Computed values

At the SevenNet-0 (machine-learned potential) level, the point defect V_N^0 (next to 1 Si) in Mg2SnSiN4 [P2221] (32-atom supercell, referenced to the pure elements) shows an E_form of 2.64 eV.

According to r2SCAN, the point defect V_H^0 in LiCa2TcH6 [Fm-3m] (40-atom supercell, referenced to the pure elements) has an E_form of 1.75 eV.

At the WC level, the point defect Zr_Hf in HfFe2Al [P4/mmm] (Zr doping level: 25%) shows an electronic density of states near the Fermi level (within about 0.4 eV) of 1.059 states/eV per atom, a spin polarisation in the vicinity of the Fermi level of -36.96 %, a total spin moment per cell of 2.658 Bohr magnetons and a maximum local spin moment of 0.398 Bohr magnetons.

At the r2SCAN+rVV10 level, a sheet of Sn2InSbTe5 [Cmc21] (2 layers) shows a computed energy band gap of 0.94 eV.

At the TM level, the (010) surface plane of ordered CuTe0.5Se1.5 [Cc] (film thickness 11.4 Å) shows a CBM depth below vacuum of 4.48 eV.

According to r2SCAN, the point defect O_F (site 1 of 6) in PdAgF6 [P-1] (site fraction 1/36) has a substitution energy E_sub of 2.22 eV.

At the HSE06 level, CoCu [P3m1] (remark: doubtful: the cell isn't fully relaxed) shows an electronic density of states near the Fermi level (within about 0.4 eV) of 0.347 states/eV per atom, a spin polarisation in the vicinity of the Fermi level of -33.81 % and a maximum local spin moment of 2.163 Bohr magnetons.

At the optB88-vdW level, the point defect B_S in Hf2S [P63/mmc] (site fraction 1/8) shows an electronic density of states near the Fermi level (within about 0.4 eV) of 0.447 states/eV per atom.

At the LDA level, a sheet of HfSbTe4 [C2/m] (2 layers) shows a work function φ of 5.33 eV.

According to PBEsol, the point defect Li_Ga in Ca6MgGa [C2/m] (site fraction 1/4) has a unit-cell edge length a of 7.627 Å, a lattice constant b of 7.631 Å, a cell length c of 10.08 Å, a mean distance between the dopant and its 8 nearest neighbours of 3.416 Å and a relative variation of the volume per atom of 1.776 %.

At the rev-vdW-DF2 level, Bi6Se2S4Te3 [Cm] shows a V/N of 29.6 Å³/atom.

At the r2SCAN level, the point defect V_Ti^0 (site 1 of 2) in Ti2NAs [R3m] (28-atom supercell, referenced to the pure elements) shows an E_form of 3.81 eV.

According to LDA, the (110) surface plane of Ti3GaO [Cmcm] (film thickness 11.8 Å) (remark: doubtful: it includes the strain energy of another functional's geometry) has a surface energy σ of 2.41 J m-2.

According to rev-vdW-DF2, the point defect P_C (site 1 of 2) in GeSiC [Cm] (site fraction 1/12) has an electronic density of states near the Fermi level (within about 0.4 eV) of 0.127 states/eV per atom.

According to r2SCAN+D3(BJ), an ultrathin sheet of SnGeS2Se2 [Cm] (2 layers thick) has a computed min. direct gap of 0.593 eV.

At the HSE06 level, the point defect O_N in Zr3AlN2 [P63/mmc] (site fraction 1/12) shows an electronic density of states near the Fermi level (within about 0.4 eV) of 0.291 states/eV per atom.

According to LDA, MgHfNiCu [F-43m] has an electronic density of states near the Fermi level (within about 0.2 eV) of 0.723 states/eV per atom and a ⟨v_F⟩ of 4.299 10⁵ m/s.

At the MS0 level, the point defect Te_Se in ordered PdSe0.5S1.5 [P21] (site fraction 1/4) (remark: doubtful: it includes the strain energy of another functional's geometry) shows a substitution energy E_sub of 0.11 eV.

According to PBEsol, Sc substituting for Hf in HfNbWC3 [P3m1] (1 in 4) has an electronic density of states near the Fermi level (within about 0.4 eV) of 0.283 states/eV per atom.

At the WC level, the point defect V_Au^0 in Mg4Rh2AuCu [R-3m] (32-atom supercell, referenced to the pure elements) (remark: doubtful: it includes the strain energy of another functional's geometry) shows an E_form of 1.55 eV.

At the HSE06 level, the point defect Ru_Rh (site 1 of 4) in Mg2Rh9Zn [P4/mmm] (site fraction 1/36) shows an electronic density of states near the Fermi level (within about 0.4 eV) of 0.680 states/eV per atom.

According to r2SCAN+rVV10, the point defect V_Br^0 in Y2O2BrI [P4mm] (48-atom supercell, referenced to the pure elements) has an E_form of 4.64 eV.

According to HSE06, the point defect v_W^0 (14-fold site) in V4W3 [I4/mmm] (35-site supercell, μ_V at the V-rich limit) (remark: doubtful: it includes the strain energy of another functional's geometry) has an E_form of 3.91 eV.

According to PBEsol, a neutral Zr vacancy in Sc2Zr2Ag [I4/mmm] (25-atom cell) has an electronic density of states near the Fermi level (within about 0.4 eV) of 1.200 states/eV per atom.